DFT results

compound & symmetry & case & functional & remark & result \\
\hline
bare β-Ga2O3(010) & - & surface Ga atom (bonded to 3 O, and to C of the adsorbate; 0.1 Å above the adsorbate-free surface's top heavy atom; one of 2 alike) beside reacted AlEt3 (split into C4H10Al (on Ga and O) and C2H5 (on Ga)), coverage 0.73 per nm² & r²SCAN ΔSCF on r²SCAN+rVV10 geometries & its lab check passed, but had no case like this; the surface is metastable, as it has a lower form; other products may be lower & core-level Ga 2p3/2 binding-energy shift (relative to the substrate's own line) -0.31 eV; initial-state part of the Ga 2p3/2 shift (relative to the substrate's own line) -0.13 eV; final-state (screening) part of the Ga 2p3/2 shift (relative to the substrate's own line) -0.18 eV \\
H diffusion along the Σ3(111)[1-10] symmetric tilt GB in fcc Al & - & - & r2SCAN & this method missed its lab check & migration barrier of the interstitial H (along [1-10]) 0.23 eV; migration barrier of the interstitial H (along [11-2]) 0.23 eV \\
the reaction HCOOH* → COOH* + H* on Rh(111) precovered with 2.5 Me-amd per nm² & - & 1.57 nm² cell, Me-amd: N,N'-dimethylacetamidinate & harmonic transition-state theory on r²SCAN+rVV10//rev-vdW-DF2 & the same calculation in rev-vdW-DF2 missed its lab check on clean surfaces' barriers; the barrier may be too high, as the path starts above the reactants' lowest state; any barrier to entering the layer is left out; the slab's lower magnetic state isn't used & log10 of the reaction probability per collision from the gas (300 °C, if the layer doesn't block it) 0.0 \\
3C-SiC & F-43m & C on Si's site next to C on Si's site, 3C polytype, charge +1, spin 1/2, about Cs symmetry, nucleus: C with 1 C at 1.53 Å and 3 Si at 1.96 to 1.97 Å, 3.15 Å from the atom with the most spin, mean of 2 alike & r²SCAN on HSE06 geometries & - & net spin on the atom (in its Voronoi cell) 0.026 electrons \\